Simulation summary

rhombohedral FeLa₂LiO₆ (R3̄) by r2SCAN+U → square root of the c-axis mean-square displacement (MSD) of O at 298 K 0.098 Å, rms displacement of O perpendicular to c at 298 K 0.092 Å
monoclinic Si₂TeSe₃ (Cm) by r2SCAN+rVV10 → vibrational free energy at 50 K 36 meV per atom, vibrational free energy at 100 K 30 meV per atom, vibrational free energy at 200 K 8 meV per atom, vibrational free energy at 298 K -25 meV per atom, vibrational free energy at 600 K -165 meV per atom, vibrational free energy at 1000 K -410 meV per atom
hexagonal In₂Zn₂O₅ (P6₃/mmc) by r2SCAN → ε_∞ 4.46, ionic contribution to the dielectric constant 9.42, refractive index (RI) 2.11, Δn 0.037, below-gap reflectance 0.128, electronic polarizability volume 14.8 Å³ per formula unit; vs experiment: In2Zn2O5 (phase not stated): refractive index = 2.4 (film, approximate value)
tetragonal AlPt₂Zr₂Sb (I4̄2d), n-type conduction by HSE06+SOC → Seebeck coefficient S at T = 300 K and doping concentration 1e+18 cm⁻³ -550 μV/K, Seebeck coefficient S at T = 300 K and doping concentration 1e+19 cm⁻³ -357 μV/K, Seebeck coefficient S at T = 300 K and doping concentration 1e+20 cm⁻³ -189 μV/K, Seebeck coefficient S at T = 300 K and doping concentration 1e+21 cm⁻³ -56 μV/K